Calculated properties

According to ωB97X-D3(BJ), the gas-phase ligand exchange Ni(dmap)2 + SiH(CH3)3 → NiH(dmap) + Si(CH3)3(OCH(CH2N(CH3)2)(CH3)) (dmap: 1-dimethylamino-2-propoxide) has a newly formed Ni–H bond distance in product 1 of 1.56 angstrom, a MBO(Ni–H) for the new bond in the first product of 0.95, a Hirshfeld atomic charge of nickel in product 1 of 0.26 e, a length of the newly formed Si–O bond in the second product of 1.66 angstrom, a MBO(Si–O) for the new bond in the second product of 1.11 and a Hirshfeld atomic charge of Si in the second reaction product of 0.43 e.